| compound | space group | system | theory | remark | result | experimental value |
|---|---|---|---|---|---|---|
| Mg3Zn3S5Se | Cm | - | DFT-LDA | doubtful: it includes the strain energy of another functional's geometry | formation enthalpy -1.1 eV atom⁻¹ | - |
| AlNbRhRu | P4mm | - | GGA-PBEsol | without LO-TO splitting | highest Γ-point phonon frequency 348 1/cm | - |
| KNbO₃ | Pm | Rh atom occupying a Nb lattice site (RhNb), 1-in-6 replacement | r2SCAN+D3(BJ) | - | substitution energy 8.9 eV | - |
| InSe2 | - | sheet | MS0 | - | conduction band minimum below the vacuum level 4.8 eV | - |
| Ag₂AlInTe₄ | I4̄ | Pb atom occupying an In lattice site (PbIn), 1-in-5 replacement | GGA-PBEsol | doubtful | total spin moment m_s of the cell 0.293 μ_B; largest on-site spin moment 0.028 μ_B | - |
| Cd₄S₄Se₃Sn₄Te | Fmm2 | - | r2SCAN meta-GGA | - | mean atomic volume 25 Å3/atom | - |
| CoFe₉Pt₂ | P4/mmm | Al atom occupying a Fe lattice site (AlFe) (site 1 of 4), 1-in-18 replacement | GGA-PBEsol | - | substitution energy -1.3 eV | - |
| Ti3Pt | Pm-3n | Fe substituting for Ti, 1 in 24 | GGA-PBEsol | - | substitution energy 0.1 eV | - |
| Sb2STe2 | R-3m | sheet, 1 layer | r2SCAN+rVV10 | - | conduction band minimum below the vacuum level 4.2 eV | - |
| Cu₂Sc₅ | C2/c | neutral Sc vacancy (VSc) (next to 4 Cu and 8 Sc), 28-site supercell | HSE06 hybrid DFT | - | electronic DOS in a window of about ±0.4 eV centered on the Fermi energy 0.705 states/eV per atom | - |
| Cl₆InLi₂Rb(112̄0) surface | R3̄ | d_slab = 9.6 Å | HSEsol+SOC | - | conduction band minimum below the vacuum level 3.6 eV | - |
| HfPt₄S₂Se₈ | Cm | isolated sheet, 2 layers thick | HSEsol | - | calculated minimum direct band gap 1.178 eV | - |
| kesterite Cu2ZnGeS4 | I-4 | Sc substituting for Cu (site 1 of 2), 1 in 8 | r2SCAN+rVV10 | doubtful: the moment doesn't fit the electron count, so bands are partly filled on this k-mesh | calculated largest energy gap near the Fermi level 0.680 eV; calculated HOMO-LUMO gap 0.000 eV | undoped Cu2ZnGeS4 (kesterite, I-4): optical gap 1.85 eV (powder, 298 K, direct-transition Tauc plot, synthesized with 5% sulfur excess, diffuse reflectance) |
| Cu₄Ge₂S₃SeTe₄Zn₂ | Cm | - | PET-OMat-S (machine-learned potential) | - | mean atomic volume 24 Å3/atom | - |
| ordered Ga₀.₇₅Al₀.₂₅As | P3m1 | Si atom occupying an As lattice site (SiAs) (site 1 of 4), 1-in-16 replacement | DFT-LDA | - | calculated largest energy gap near the Fermi level 0.439 eV; calculated HOMO-LUMO gap 0.000 eV | Ga0.75Al0.25As (alloy, F-43m): band gap 1.81 eV (film, 300 K, direct, reflectivity) |
| As₃PRh₄Ti₄ | P4̄3m | - | TPSS | - | formation enthalpy -0.8 eV atom⁻¹ | - |
| CSc₃(112̄0) surface | R3̄m | d_slab = 8.2 Å | HISS | - | electronic DOS in a window of about ±0.2 eV centered on the Fermi energy 0.576 states/eV per atom | - |
| MgSc2CSb | P2/m | Si substituting for C, 1 in 6 | GGA-PBEsol | - | substitution energy 2.0 eV | - |
| cubic La₂O₃ | - | Mo atom occupying a La lattice site (MoLa) (site 1 of 2), 1-in-16 replacement | HISS | doubtful | calculated largest energy gap near the Fermi level 3.092 eV | La2O3 (C-form, Ia-3): optical gap 5.6 eV (film, onset of strong absorption, UV absorption edge) |
| AuGeLaSr | F4̄3m | - | GGA-PBEsol | - | mean atomic volume 26 Å3/atom | - |
| Mg₃O₈V₂ | Cmce | H atom occupying an O lattice site (H_{O}) (site 1 of 3), 1-in-16 replacement | GGA-PBEsol | - | total spin moment m_s of the cell 1 μ_B; largest on-site spin moment 0.583 μ_B | - |
| Ba₂O₈Si₃(001) surface | P2₁/c | d_slab = 13.9 Å | PBEsol+D3(BJ) | - | ionization potential 3.5 eV | - |
| Zr5NO2 | C2/c | - | MACE-MPA-0 (machine-learned potential) | without LO-TO splitting | highest Γ-point phonon frequency 464 1/cm | - |
| GaAl4N5 | Immm | - | GGA-PBEsol | - | formation enthalpy -1.1 eV atom⁻¹ | - |